| Compound | Space group | System | Theory | Result |
|---|---|---|---|---|
| Bi2NiZr4 | #140 | - | r2SCAN | volume per atom 23 A^3/atom |
| MoTa3Zn8 | #156 | v_Zn^0 (site 2 of 4), 36-atom cell | r2SCAN+SOC | electronic density of states near the Fermi level (within about 0.4 eV) 0.453 states/eV per atom |